crystal & symmetry & theory & result \\
\hline
CuTi2SbO6 & No. 2 & r2SCAN+rVV10 & volume 11.4 Å³/atom \\
VAs2O4 & P42/mbc & r2SCAN+U & shear modulus 29 GPa; Young's modulus 77 GPa \\
CoTeO4 & No. 14 & r2SCAN & bulk modulus 167 GPa \\
Al2SnSi2 & No. 194 & r2SCAN & net magnetic moment 0.00 μB/atom \\